Computed values

Formula; Case; Functional; Remark; Result
gaseous TeMe(NEt2); name: (diethylamido)(methyl)tellurium; ωB97M-V without VV10//ωB97X-D3(BJ); -; dipole moment 1.41 D
the reaction Ru(CH2CHCH2)2(cod)* → Ru(CH2CHCH2)2* + cod* on Ru(0001) precovered with 7.5 NH per nm²; 1.59 nm² cell, cod: 1,5-cyclooctadiene; RPBE//rev-vdW-DF2; "the layer has a lower arrangement that the search missed; it binds differently on the clean surface; the clean surface's value is doubtful"; energy of the transition state less that on the clean surface, both relative to the gas 0.21 eV
TS for inward diffusion of B at Nb(110); 1.6 B atoms/nm², between its most stable site on the surface and that up to 2.15 Å deep; rev-vdW-DF2; -; "height of B above the clean surface's top atoms -0.29 Å; distance from B to the nearest Nb 2.14 Å; Bader charge of B -1.15 e"
bare (111)-oriented platinum surface; ordered monolayer of the sulfonic acid C12H26O3S (R-SO3H → RSO3* + ½ H2, R = dodecyl), 4.28 molecules per nm², 2 per cell; rev-vdW-DF2; "this kind of calculation missed its lab check; includes a rearrangement of the surface"; monolayer thickness (from the uncoated surface's top atom to the molecules', not counting H) 14.5 Å